## TaNbW2C3 in R3m, No. 160
DFT (PBEsol) results
atomic volume: 11.6 Å^3/atom